When BaSn2O5 (space group C2/c, #15) is calculated with HSE, the magnetic moment is 0.0 μB/atom. When Na2Co5O10 (space group P-1, #2) is calculated with r²SCAN+U+rVV10, the Debye mean of the sound speeds is 3.11 km/s, the highest sound speed in any direction is 8.17 km/s, the lowest sound speed in any direction is 1.73 km/s, the acoustic impedance of a polycrystal is 25.8 MRayl and the least lattice thermal conductivity at 300 K by Cahill's model is 1.17 W/(m K). When SnSi2O5 (space group P2_1/c, #14) is calculated with r²SCAN, the formation energy is -2.6 eV/atom. When MnNi3Pt4 (space group I4/mmm, #139) is calculated with r²SCAN, the volume is 14 Å³/atom.